Calculated properties

- Bi1 In1 O6 Te1 in P-31c, no. 163: r2SCAN shifted to the HSE06 gap + SOC RI at 589 nm (polarization ⊥ c) 2.27, index of refraction for c-polarized light (589 nm) 2.25
- monoclinic calcium gallate: DFT (r2SCAN) shear modulus 40.8 GPa, Young modulus 105 GPa, lateral contraction ratio ν 0.29, mass density 4.37 g cm⁻³, K 82.6 GPa, universal anisotropy index A^U 0.30